Computed values

Crystal; Symmetry; System; Functional; off-diagonal share of the phonon thermal conductivity at room temperature from r2SCAN Boltzmann transport with one atomic species assigned a different mass [%]; Four-phonon contribution to the total scattering rate of heat-carrying phonons at room temperature with one element's mass modified (BTE, r2SCAN) [%]; Mean free path above which phonons carry half of the heat at room temperature (Boltzmann transport equation, r²SCAN, altered mass for one element) [nm]; κ_L along a at room temperature (BTE, r2SCAN, one element's mass modified) [W/(m K)]; r2SCAN lattice thermal conductivity κ_lat in the b direction at room temperature from the Boltzmann transport equation with one element's mass altered [W/(m K)]; c-axis lattice thermal conductivity at room temperature from the Boltzmann transport equation in r2SCAN with the atomic mass of one element altered [W/(m K)]
TiLi8S6; No. 185; temperature: 300, mass of: Li, mass: 23.0; Boltzmann equation in r²SCAN, with Li's mass set to 23; 14.62; 7.4; 30.5; 2.34; 2.34; 2.34
ordered Mg0.4Cd0.2Zn0.4Se; No. 44; temperature: 300, grain: 20, mass of: Mg, mass: 112.4; Boltzmann equation in r²SCAN, with Mg's mass set to 112.4; 2.42; 14.2; 120.5; 8.09; 5.88; 7.57
ZnBeSi2P4; No. 82; temperature: 300, grain: 20, mass of: Zn, mass: 112.4; Boltzmann equation in r²SCAN, with Zn's mass set to 112.4; 0.19; 4.9; 571.2; 31.32; 31.32; 28.19
Cu2ZrTe2Se; C2/m; temperature: 300, mass of: Te, mass: 32.0; Boltzmann equation in r²SCAN, with Te's mass set to 32; 2.99; 10.4; 57.6; 2.51; 4.99; 1.78
β-Sr2SiO4; No. 14; temperature: 300, mass of: Sr, mass: 18.4; Boltzmann equation in r²SCAN, with Sr's mass set to 18.4; 23.81; 14.3; 16.4; 2.46; 3.66; 2.48
Zn2HfO4; C2/m; temperature: 300, mass of: Zn, mass: 112.4; Boltzmann equation in r²SCAN, with Zn's mass set to 112.4; 1.89; 7.6; 74.6; 9.26; 14.66; 13.00
chalcopyrite BeSiAs2; No. 122; temperature: 300, mass of: As, mass: 121.8; Boltzmann equation in r²SCAN+rVV10, with As's mass set to 121.8; 0.32; 17.1; 328.2; 117.24; 117.24; 118.01
Sr2PCl; No. 166; temperature: 300, mass of: Cl, mass: 40.0; Boltzmann equation in r²SCAN+rVV10, with Cl's mass set to 40; 2.92; 23.7; 14.3; 3.29; 3.29; 1.62